First-principles data

According to LAK ΔSCF on r2SCAN geometries, a Ga atom (neighbours O at 1.82, 1.84, 1.85 and 1.99 Å; nearest metal Zn at 3.13 Å; 2.27 Å from the defect) at an O vacancy (charge +2; the missing O was bonded to 1 Ga and 2 Zn; nearest metals Zn at 2.2 Å, Ga at 2.3 Å, Zn at 2.5 Å, Zn at 3.1 Å and Ga at 3.7 Å) in a-InGaZnO₄ at a low density of 5.53 g/cm³ (remark: not checked against measurements; a learned potential made the glass; without the cell's charged background, about 0.2 eV higher per unit of positive charge) has a ΔBE(Ga 2p) relative to the Ga mean in the defect-free film of 0.05 eV.